Q: What does B3LYP-D4/C-PCM give for aqueous Si–O scission in a SiF3-OSi(OH)3 cluster used to model SiO2 (H2O as the attacking species, ethylenediamine as the promoter) (3 further explicit waters, etchant at 1 mol/L, associative path) (remark: this method missed its lab check)?
A: The Gibbs energy rise at 25 °C (between the two points that set ωB97M-V's barrier) is 52.6 kJ/mol.

Q: What does B3LYP-D4/C-PCM give for the oxidation in water of the germanium–hydrogen bond of GeH2(GeH3)-H, a cluster representing germanium, by H2O2 (3 further explicit waters, etchant at 1 mol/L, one-step oxidation) (remark: this method missed its lab check; B3LYP-D4 and ωB97M-V disagree, so the saddle may be misplaced; ωB97M-V's barriers for Ge and SiGe are far above those from measured etch rates)?
A: The Gibbs energy rise at 25 °C (between the two points that set ωB97M-V's barrier) is 121.8 kJ/mol.